Simulation summary

DFT (PBEsol) run on H diffusion along a Σ9 symmetric tilt grain boundary in bcc W with (114) boundary plane and [11̄0] tilt axis (remark: the same calculation in r2SCAN missed its lab check) finished: segregation energy relative to the most stable site in bulk W (negative = favourable) = -1.12 eV